Calculated properties

We ran PBE0+SOC on trigonal SrInSnH [#156] and found that its highest phonon frequency at q = 0 for the cell used in the calculation is 1149 1/cm.

We ran MACE-MPA-0 (machine-learned potential) on rhombohedral Sc$_2$NS [#166] and found that its highest phonon frequency at q = 0 for the cell used in the calculation is 412.7 1/cm.

When Ag2Ga2TeS3 [C2] is calculated with PET-OMAD-S+D3(BJ) (machine-learned potential), the highest phonon frequency at q = 0 for the cell used in the calculation is 351.8 1/cm and the enthalpy of mixing ΔH$_{mix}$ from the I$\bar{4}$2d end members AgGaS$_2$ and AgGaTe$_2$ is 19.65 meV per atom.

When zinc-blende manganese telluride is calculated with HSE06, the highest phonon frequency at q = 0 for the cell used in the calculation is 189.2 1/cm and the largest on-site spin moment is 4.716 Bohr magnetons. Measurements on MnTe (NiAs type, P63/mmc) find an ordered moment of 5 μB (for Mn).

We ran PET-OMat-S (machine-learned potential) on CsKLiInCl6 [P3m1] and found that its highest phonon frequency at q = 0 for the cell used in the calculation is 309.1 1/cm.

We ran r2SCAN on KNaZn2P2 [P4mm] and found that its highest phonon frequency at q = 0 for the cell used in the calculation is 294.0 1/cm.

We ran PET-MAD-S 1.6 (machine-learned potential) on tetragonal Y$_2$Ag$_3$ [#139] and found that its highest phonon frequency at q = 0 for the cell used in the calculation is 159.9 1/cm.

We ran MACE-MPA-0 (machine-learned potential) on Pt2PdSi [Fmmm] and found that its highest phonon frequency at q = 0 for the cell used in the calculation is 367.8 1/cm.

We ran MACE-MPA-0 (machine-learned potential) on hexagonal RbVCl$_3$ [#194] (remark: not the ground state) and found that its highest phonon frequency at q = 0 for the cell used in the calculation is 255.8 1/cm.

We ran r2SCAN on orthorhombic AuGaTeSe [#24] and found that its highest phonon frequency at q = 0 for the cell used in the calculation is 218.7 1/cm.

We ran HSE06 on monoclinic Cd$_4$SeS$_2$Te [#6] and found that its highest phonon frequency at q = 0 for the cell used in the calculation is 267.9 1/cm and its enthalpy of mixing ΔH$_{mix}$ from the Pm end members Cd$_4$Se$_3$Te and Cd$_4$S$_3$Te is -2.447 meV per atom.

We ran MACE-MPA-0 (machine-learned potential) on orthorhombic MnFe$_2$Al$_3$ [#65] (in the MnFe$_2$Ga$_3$ lattice) and found that its highest phonon frequency at q = 0 for the cell used in the calculation is 299.7 1/cm.

When CsInS2 [C2/c] is calculated with r2SCAN, the highest phonon frequency at q = 0 for the cell used in the calculation is 343.0 1/cm.

When orthorhombic CsZnAs [#63] is calculated with r2SCAN, the highest phonon frequency at q = 0 for the cell used in the calculation is 229.4 1/cm.

When zinc-blende GaAs [F-43m] is calculated with PBEsol, the highest phonon frequency at q = 0 for the cell used in the calculation is 262.8 1/cm.

We ran r2SCAN on tetragonal Cs$_2$CoCl$_5$F [#107] (remark: doubtful: the cells may be in different spin or electronic states, so their differences needn't come from the stated change) and found that its highest phonon frequency at q = 0 for the cell used in the calculation is 552.6 1/cm.

When SiGe3O8 [P1] is calculated with PBEsol, the highest phonon frequency at q = 0 for the cell used in the calculation is 1038 1/cm and the enthalpy of mixing ΔH$_{mix}$ from the C2 end members GeO$_2$ and SiO$_2$ is 7.317 meV per atom.

We ran PBEsol+D3(BJ) on tetragonal Cs$_2$MgI$_2$Cl$_2$ [#139] and found that its highest phonon frequency at q = 0 for the cell used in the calculation is 228.5 1/cm and its enthalpy of mixing ΔH$_{mix}$ from the I4/mmm end members Cs$_2$MgCl$_4$ and Cs$_2$MgI$_4$ is -31.37 meV per atom.

When monoclinic Sn$_5$SiN$_8$ [#6] is calculated with PBEsol, the highest phonon frequency at q = 0 for the cell used in the calculation is 890.6 1/cm.

When cubic TiMo$_2$ [#227] is calculated with PBEsol, the highest phonon frequency at q = 0 for the cell used in the calculation is 370.4 1/cm, the ν$_{VRH}$ is 0.354, the longitudinal sound speed in the polycrystalline material is 6.075 km/s, the transverse acoustic velocity v$_T$ in polycrystalline form is 2.884 km/s and the Debye temperature Θ$_D$ from the average sound velocity is 379.9 K.

We ran rigid-ion Morse (force field) on monoclinic Mg$_3$ZnGe$_2$O$_8$ [#8] and found that its highest phonon frequency at q = 0 for the cell used in the calculation is 829.2 1/cm.

We ran r2SCAN on monoclinic SiGe [#4] and found that its highest phonon frequency at q = 0 for the cell used in the calculation is 472.2 1/cm and its mixing enthalpy (reference states: Ge and Si, both in space group P43212) is 23.47 meV per atom.

When monoclinic Ca$_2$Ti$_2$SnSiO$_{10}$ [#5] is calculated with PBEsol, the highest phonon frequency at q = 0 for the cell used in the calculation is 910.0 1/cm.

We ran r2SCAN on CsKTlTaSe4 [I222] and found that its highest phonon frequency at q = 0 for the cell used in the calculation is 273.1 1/cm and its enthalpy of mixing ΔH$_{mix}$ from the I$\bar{4}$2m end members K$_2$TlTaSe$_4$ and Cs$_2$TlTaSe$_4$ is 3.300 meV per atom.

We ran r2SCAN on AgGaS2 [P3m1] and found that its highest phonon frequency at q = 0 for the cell used in the calculation is 367.1 1/cm.

When monoclinic AlGaS$_2$F$_2$ [#6] is calculated with vdW-DF-C09, the highest phonon frequency at q = 0 for the cell used in the calculation is 776.4 1/cm.

We ran PET-OMAD-S+D3(BJ) (machine-learned potential) on monoclinic Hg$_3$Se$_2$S [#8] and found that its highest phonon frequency at q = 0 for the cell used in the calculation is 269.5 1/cm.

We ran PET-OMat-S (machine-learned potential) on NbMo4 [Fmmm] and found that its highest phonon frequency at q = 0 for the cell used in the calculation is 255.4 1/cm.

We ran PBEsol on cubic Hg$_4$SeS$_3$ [#215] and found that its highest phonon frequency at q = 0 for the cell used in the calculation is 260.7 1/cm and its enthalpy of mixing ΔH$_{mix}$ from the F$\bar{4}$3m end members HgSe and HgS is 3.920 meV per atom.

We ran HSE06 on Cd5STe2Se2 [P1] and found that its highest phonon frequency at q = 0 for the cell used in the calculation is 254.6 1/cm and its enthalpy of mixing ΔH$_{mix}$ from the I$\bar{4}$ end members Cd$_5$STe$_4$ and Cd$_5$SSe$_4$ is 6.540 meV per atom.

We ran r2SCAN+D3(BJ) on monoclinic SnGe$_7$As$_8$Se$_8$ [#3] and found that its highest phonon frequency at q = 0 for the cell used in the calculation is 319.4 1/cm and its enthalpy of mixing ΔH$_{mix}$ from the Pnna end members GeAsSe and SnAsSe is 3.654 meV per atom.

We ran PBEsol on Pb4CdTeSe4 [I4/m] and found that its highest phonon frequency at q = 0 for the cell used in the calculation is 133.3 1/cm.